- α-Al<sub>2</sub>O<sub>3</sub> in R-3c, Ta in an interstitial position (Ta<sub>i</sub>), charge +1, spin 1, about S6 symmetry, nucleus: Al with 6 O at 1.83 to 1.98 Å, 3.69 Å from the atom with the most spin, mean of 6 alike: r²SCAN on HSE06 geometries (remark: the isotropic part lacks core polarization) isotropic ²⁷Al hyperfine coupling a 6.93 MHz, axial ²⁷Al hyperfine coupling b (A∥ = a + 2b) 0.61 MHz
- wurtzite AlN, Sc–Hf defect pair (Sc<sub>Al</sub>–Hf<sub>Al</sub>), charge -1, spin 1, about Cs symmetry, nucleus: Al with 4 N at 1.87 to 1.92 Å, 4.63 Å from the atom with the most spin: DD-PBE0 on HSE06 geometries (remark: the isotropic part lacks core polarization) isotropic ²⁷Al hyperfine coupling a 6.45 MHz, axial ²⁷Al hyperfine coupling b (A∥ = a + 2b) 0.37 MHz